DFT results

formula  space group  method  result
C12H20O4  P21  HSE06  theoretical band-gap energy 6.58 eV
Ba-Pt-Ga compound BaPt2Ga3  Cmcm  r2SCAN  bare intraband plasma frequency ħω_p 3.49 eV; lowest unscreened intraband plasma energy over electric-field directions 3.38 eV; lowest plasmon energy ħω_pl 12.52 eV; plasmonic quality factor −ε1/ε2 at 633 nm 0.12; solar absorptance at zero transmittance 43 %; luminous transmittance of a 10 nm thick film 28 %
Sr-Ni-Sn compound Sr3Ni4Sn4  Immm  r2SCAN  N(EF) with SOC 0.67 per eV per atom
C5H8N4O6  P-1  r2SCAN+rVV10  per-atom electron population of the occupied C(2p) states 2.2; C 2p-band center vs. VBM (occupied states) -5.57 eV; per-atom electron population of the occupied H(1s) states 0.5; H 1s-band center vs. VBM (occupied states) -7.01 eV; per-atom electron population of the occupied O(2p) states 4.6; O 2p-band center vs. VBM (occupied states) -3.39 eV
Co-Pt compound Co3Pt13  Amm2  r2SCAN  total magnetic moment per atom 0.73 Bohr magnetons per atom
AlHS  Pnnm  r2SCAN+rVV10  average volume of aluminum atoms by Bader partitioning 5.5 Å³; average volume of hydrogen atoms by Bader partitioning 13.4 Å³; average volume of sulfur atoms by Bader partitioning 32.1 Å³
C8H9N3O  P-1  HSE06  theoretical minimum vertical gap between the valence and conduction bands 3.05 eV; theoretical electronic band gap Eg with SOC included 2.99 eV
gold antimonide Au2Sb3  R-3m  r2SCAN+rVV10  N_5d(EF) of Au in states/(eV·Au atom) 0.12; N_5s(EF) of Sb in states/(eV·Sb atom) 0.052; N_5p(EF) of Sb in states/(eV·Sb atom) 0.61